polar o-phase (Pca21) ZrO2 (011) film with 8 layers of metal ions and vacuum on both sides, polar axis along c, each face with 3 extra O in peroxide form per 38 Å² surface cell by r2SCAN on r2SCAN+rVV10 geometries (remark: not checked against measurements; includes the effect of the field from its faces' net charge; rough, as the bare film leaves this phase) -> energy change from the bare film (per O added as a peroxide, taking up O2, negative if favorable) 0.757 eV